Computed values

## a-In-Ga-O (cation ratio In:Ga = 1:5), Ga atom (bonded to 4 O at 1.81 to 1.87 Å) (the lower in coupling of 2 such), defect-free, quenched sample 6
r2SCAN with semicore states results
remark: such values missed their lab check; a learned potential made the glass
⁷¹Ga C_Q: -16.5 MHz

## a-Ga-Zn-O (cation ratio Ga:Zn = 5:1), Ga atom (bonded to 5 O at 1.88 to 2.07 Å), defect-free, quenched sample 7
LAK on r2SCAN geometries results
remark: such values missed their lab check; a learned potential made the glass; the sign means little, as η is near 1
⁷¹Ga C_Q: -22.6 MHz